First-principles data

Within SCAN, Te<sub>2</sub>As<sub>2</sub>Se (No. 166) (remark: doubtful: it includes the strain energy of another functional's geometry) is found to have an enthalpy of formation of -0.05 eV atom⁻¹.

Within B1WC, InSbS (No. 12) is found to have a computed band-gap energy of 1.52 eV.

Within SevenNet-0 (machine-learned potential), Sr<sub>2</sub>BaAl (No. 99) (remark: without LO-TO splitting) is found to have a maximum zone-center phonon frequency (no LO-TO splitting) of 163 cm^-1.

SnSTe (No. 24) (-3% uniaxial deformation along [100], cell otherwise fixed) was studied in HSE06, where its computed smallest valence-to-conduction band gap at the same k-point equals 1.760 eV, its strain-induced change in total energy equals 2.909 meV atom⁻¹ and its tension-positive uniaxial stress equals -0.882 GPa.

Within evGW0@r²SCAN, ordered Cd<sub>0.75</sub>Hg<sub>0.25</sub>Te (No. 160) is found to have a computed band-gap energy of 0.94 eV. Measurements on Cd0.75Hg0.25Te (alloy, F-43m) find an optical gap of 1.15 eV (film, electrodeposited as x = 0.72, annealed at 300 C with Hg loss, optical absorption).

In<sub>4</sub>AlPBi<sub>4</sub> (No. 119) was studied in PET-OMAD-S (machine-learned potential), where its enthalpy of formation equals 0.05 eV atom⁻¹.

Within PET-OMat-S (machine-learned potential), La<sub>4</sub>SiSeS<sub>2</sub> (No. 10) is found to have an enthalpy of formation of -1.78 eV atom⁻¹.

Within PET-MAD-S 1.6 (machine-learned potential), InGa<sub>2</sub>AsBi<sub>2</sub> (No. 119) (remark: metallic, and in good metals electrons carry most of the heat; the lattice part leaves out scattering by electrons, so may be too high) is found to have a softest optical mode frequency at q = 0 (negative if unstable) of 34.38 cm^-1, a mean κ<sub>lat</sub> (T = 300 K) of 4.758 W/m·K, a κ<sub>L</sub> (⊥ c, 300 K) of 5.398 W/m·K and an orientation-averaged phonon thermal conductivity at 300 K for isotopically pure material of 4.779 W/m·K.

Within GGA-PBEsol, lutetium niobate (No. 216) is found to have a static dielectric constant of 3.9. Experimentally, LuNbO4 (C2/c) has a static permittivity of 17.4 (ceramic, microwave frequency (GHz)).

Zr4Pd4Li3Ag (Imm2) was studied in GGA-PBEsol, where its V/N equals 16.9 A^3/atom.

Within HSE12, ZrTi<sub>4</sub>MoN<sub>6</sub> (No. 156) is found to have a computed band-gap energy of 0.00 eV.

Within r²SCAN, ordered MnGeS<sub>0.5</sub>Te<sub>1.5</sub> (No. 160) (remark: not the ground state) is found to have a V/N of 24.2 A^3/atom.

ordered TaPTe<sub>0.25</sub>Se<sub>0.75</sub> (No. 5) was studied in r²SCAN, where its ρ equals 9.244 g/cm³, its nearest-neighbor distance averaged over all atoms equals 2.594 Å, its lattice constant a equals 6.104 Å, its length of lattice vector b equals 12.44 Å, its c-axis lattice parameter equals 6.098 Å and its β (conventional cell) equals 109.8 deg.

Hf4TiS6Se4 (P3m1) (-1% uniaxial strain along [1-100]) was studied in r²SCAN+D3(BJ), where its mean strain normal to the load axis equals 0.183 %.

Within PET-OMAD-S (machine-learned potential), Hg<sub>3</sub>Se<sub>2</sub>Te (No. 156) is found to have an enthalpy of formation of -0.17 eV atom⁻¹.

Within HSE06, ScGaCO (No. 186) is found to have a computed smallest valence-to-conduction band gap at the same k-point of 3.382 eV.